Computed values

ordered CaSe0.25Te0.75 (Cmmm, #65) by PET-MAD-S 1.6 (machine-learned potential) => minimum optical phonon frequency ω_min at the Γ point (imaginary modes negative) 60.50 cm^-1
Ba4AsO6 (R-3c, #167) by HSE => minimum optical phonon frequency ω_min at the Γ point (imaginary modes negative) -701.9 cm^-1
SbVO4 (I41/a, #88) by PET-OMAD-S+D3(BJ) (machine-learned potential) => minimum optical phonon frequency ω_min at the Γ point (imaginary modes negative) -87.80 cm^-1
RbAlSe2O8 (P-3m1) by SevenNet-l3i5 (machine-learned potential) => minimum optical phonon frequency ω_min at the Γ point (imaginary modes negative) -142.7 cm^-1